Calculated properties

Formula; System; Method; Remark; Result
the aqueous oxidation of the Ge-Ge bond of Ge(GeH3)2(OH)-GeH3 (a cluster model of germanium) by peracetic acid with HF; 3 further explicit waters, etchant at 1 mol/L, its parts already together, multistep oxidation; ωB97M-V/SMD//B3LYP-D4; "this method missed its lab check; probably too high, as this functional overestimates saddles with a long O-O bond; ωB97M-V's barriers for Ge and SiGe are far above those from measured etch rates"; "ΔE‡_elec(gas) contribution to ΔG‡ (25 °C) 102.5 kJ/mol; ΔΔG‡_solv (continuum model, 25 °C) -49.2 kJ/mol; ZPE part of the Gibbs barrier (25 °C) -1.6 kJ/mol; thermal enthalpy term in the activation free energy at 25 °C 7.3 kJ/mol; −TΔ‡S (25 °C) 41.8 kJ/mol"
B(NH2)(OH)–NHB(NH2)2 cluster model of boron nitride with its B–N bond cleaved by HF plus H3O⁺ in aqueous solution; 3 more waters included explicitly, 1 mol dm⁻³ etchant with its components already associated, proceeds associatively; ωB97M-V/SMD//B3LYP-D4; "this method missed its lab check; probably overstates the barrier, as another protonated group would leave first; rough, as its top isn't a saddle"; "ΔE‡_elec(gas) contribution to ΔG‡ (25 °C) 55.3 kJ/mol; thermal enthalpy term in the activation free energy at 25 °C -2.0 kJ/mol; −TΔ‡S (25 °C) 4.6 kJ/mol"
reaction of the TiO2 model cluster Ti(OH)3-OTi(OH)3 with HF2⁻ and NH4⁺ in water that breaks the Ti–O bond; 3 more waters included explicitly, 1 mol dm⁻³ etchant with its components already associated, metal first takes up the new ligand; ωB97M-V/SMD//B3LYP-D4; "this method missed its lab check; B3LYP-D4 and ωB97M-V disagree, so the saddle may be misplaced; the metal has fewer neighbors than in many solids, so may react far more easily than its film; the metal may hold too few waters; ωB97M-V's barriers on metals are below measured ones; forms with a further bridge, which can be much lower, were left out"; "ΔE‡_elec(gas) contribution to ΔG‡ (25 °C) 82.6 kJ/mol; ΔΔG‡_solv (continuum model, 25 °C) -19.8 kJ/mol; ZPE part of the Gibbs barrier (25 °C) -2.2 kJ/mol; thermal enthalpy term in the activation free energy at 25 °C -3.5 kJ/mol"
F⁻-induced Si–Si bond scission in the silicon model cluster Si(SiH3)(OH)2–SiH3 in water; microsolvated by 2 extra waters, 1 mol/L etchant, associative route; ωB97M-V/SMD//B3LYP-D4; this method missed its lab check; "ΔE‡_elec(gas) contribution to ΔG‡ (25 °C) -128.8 kJ/mol; ΔΔG‡_solv (continuum model, 25 °C) 95.0 kJ/mol; ZPE part of the Gibbs barrier (25 °C) 10.4 kJ/mol; thermal enthalpy term in the activation free energy at 25 °C -1.6 kJ/mol; −TΔ‡S (25 °C) 53.5 kJ/mol"
Si–O bond cleavage in Si(OSiH3)2F-OSiH3 (a cluster model of SiO2) by aqueous NH2OH attacking through its O atom; microsolvated by 3 extra waters, 1 mol/L etchant, associative route; ωB97M-V/SMD//B3LYP-D4; this method missed its lab check; "ΔE‡_elec(gas) contribution to ΔG‡ (25 °C) -0.8 kJ/mol; ΔΔG‡_solv (continuum model, 25 °C) 2.9 kJ/mol; ZPE part of the Gibbs barrier (25 °C) 7.9 kJ/mol; thermal enthalpy term in the activation free energy at 25 °C -3.0 kJ/mol; −TΔ‡S (25 °C) 65.7 kJ/mol"
aqueous cleavage of the Si-Si bond of Si(OH)-Si across the dimer of a nine-atom cage cut from Si(100) and capped with H (a cluster model of silicon) by F⁻; microsolvated by 3 extra waters, 1 mol/L etchant, associative route; ωB97M-V/SMD//B3LYP-D4; this method missed its lab check; "ΔE‡_elec(gas) contribution to ΔG‡ (25 °C) -126.3 kJ/mol; ΔΔG‡_solv (continuum model, 25 °C) 110.4 kJ/mol; ZPE part of the Gibbs barrier (25 °C) -4.4 kJ/mol; thermal enthalpy term in the activation free energy at 25 °C -1.7 kJ/mol"
the aqueous cleavage of the Sc-O bond of Sc(OH)2(H2O)-OSc(OH)2(H2O) (a cluster model of Sc2O3) by H2O2 (keeping its O-O bond); 3 further explicit waters, etchant at 1 mol/L, a path on which the metal first binds the new group; ωB97M-V/SMD//B3LYP-D4; "this method missed its lab check; the metal has fewer neighbors than in many solids, so may react far more easily than its film; the metal may hold too few waters; ωB97M-V's barriers on metals are below measured ones; forms with a further bridge, which can be much lower, were left out"; "ΔE‡_elec(gas) contribution to ΔG‡ (25 °C) -8.1 kJ/mol; ΔΔG‡_solv (continuum model, 25 °C) 49.3 kJ/mol; ZPE part of the Gibbs barrier (25 °C) 2.6 kJ/mol; thermal enthalpy term in the activation free energy at 25 °C -5.6 kJ/mol; −TΔ‡S (25 °C) 11.4 kJ/mol"
F⁻ cleavage of Si-C in SiF3-CF3(aq), a cluster model of a low-κ film as made or after plasma; microsolvated by 3 extra waters, 1 mol/L etchant, associative route; ωB97M-V/SMD//B3LYP-D4; this method missed its lab check; "ΔE‡_elec(gas) contribution to ΔG‡ (25 °C) 111.0 kJ/mol; ΔΔG‡_solv (continuum model, 25 °C) 18.3 kJ/mol; ZPE part of the Gibbs barrier (25 °C) -9.6 kJ/mol; thermal enthalpy term in the activation free energy at 25 °C 0.5 kJ/mol; −TΔ‡S (25 °C) -3.0 kJ/mol"
aqueous scission of the silicon–germanium bond in SiH2(OH)-GeH3 (a molecular model for SiGe) by HF in the presence of H3O⁺; 3 more waters included explicitly, 1 mol dm⁻³ etchant with its components already associated, proceeds associatively; ωB97M-V/SMD//B3LYP-D4; "this method missed its lab check; ωB97M-V's barriers for Ge and SiGe are far above those from measured etch rates"; "ΔE‡_elec(gas) contribution to ΔG‡ (25 °C) 176.6 kJ/mol; ΔΔG‡_solv (continuum model, 25 °C) -149.9 kJ/mol; ZPE part of the Gibbs barrier (25 °C) 9.9 kJ/mol; thermal enthalpy term in the activation free energy at 25 °C 1.3 kJ/mol; −TΔ‡S (25 °C) 45.9 kJ/mol"
HF2⁻-mediated Ga–N bond scission in the GaN model cluster GaCl2(H2O)-NHGa(OH)2(H2O) in water; 1 M etchant, 3 more waters treated explicitly, bond from the metal to the incoming group forms first; ωB97M-V/SMD//B3LYP-D4; "this method missed its lab check; the metal has fewer neighbors than in many solids, so may react far more easily than its film; the metal may hold too few waters; ωB97M-V's barriers on metals are below measured ones; forms with a further bridge, which can be much lower, were left out"; "ΔE‡_elec(gas) contribution to ΔG‡ (25 °C) 14.9 kJ/mol; ΔΔG‡_solv (continuum model, 25 °C) 51.9 kJ/mol; ZPE part of the Gibbs barrier (25 °C) -9.6 kJ/mol; thermal enthalpy term in the activation free energy at 25 °C 3.1 kJ/mol; −TΔ‡S (25 °C) -9.0 kJ/mol"
the aqueous cleavage of the Si-Si bond of SiF3-Si(SiH3)2GeH3 (a cluster model of SiGe) by water; 3 further explicit waters, in pure water, associative path; ωB97M-V/SMD//B3LYP-D4; this method missed its lab check; "ΔE‡_elec(gas) contribution to ΔG‡ (25 °C) 89.7 kJ/mol; ΔΔG‡_solv (continuum model, 25 °C) -65.9 kJ/mol; ZPE part of the Gibbs barrier (25 °C) 3.4 kJ/mol; thermal enthalpy term in the activation free energy at 25 °C -1.2 kJ/mol; −TΔ‡S (25 °C) 46.4 kJ/mol"
the aqueous cleavage of the Si-N bond of SiF3-N(SiH3)2 (a cluster model of silicon nitride) by HF2⁻; 1 further explicit water, etchant at 1 mol/L, associative path; ωB97M-V/SMD//B3LYP-D4; "this method missed its lab check; with so few waters the barrier may be far off; ωB97M-V's Si-N barriers are far below those from measured etch rates"; "ΔE‡_elec(gas) contribution to ΔG‡ (25 °C) 39.0 kJ/mol; ΔΔG‡_solv (continuum model, 25 °C) 1.7 kJ/mol; ZPE part of the Gibbs barrier (25 °C) -1.2 kJ/mol; thermal enthalpy term in the activation free energy at 25 °C -2.0 kJ/mol; −TΔ‡S (25 °C) 8.4 kJ/mol"